First-principles data

1. LiV2O5 in Pmmn: PBE+D3(BJ) net moment 0.1 μB per atom
2. Cs2ClBr in P4/mmm, +3% biaxial strain in the (001) plane, other dimensions held: GGA-PBEsol hole mass (harmonic mean over directions) 1.079 m_e, energy relative to the unstrained cell 7.832 meV/atom, mean in-plane stress, positive in tension 1.099 GPa
3. TaPtNi2Si4 in Pm: TPSS density of states within about 0.2 eV of the Fermi level 0.292 states/eV per atom
4. CaCu5-type Co5Gd: SCAN density of states within about 0.2 eV of the Fermi level 1.158 states/eV per atom, spin polarisation near the Fermi level -77.15 %, largest spin moment on one atom 6.717 μB
5. NbTaTiC3 in P3m1, No. 156, biaxial ε_∥ = +1.5%, (10-10) plane: MACE-MPA-0 (machine-learned potential) volume 11 Å³ per atom
6. VZr2HfO8 in I-42m, No. 121: GGA-PBEsol energy of formation -3.3 eV per atom
7. antiperovskite Ca3SnO in Pm-3m, +1.5% biaxial strain in the (001) plane: r²SCAN (remark: without LO-TO splitting) top optical phonon 318 cm⁻¹
8. GeSc2TiO6 in R3, +2% biaxial strain in the (0001) plane, other dimensions held: LDA mean distance to the nearest neighbour 2.006 Å, shortest distance from O to its first shell of neighbours 1.890 Å, longest distance from O to its first shell of neighbours 2.183 Å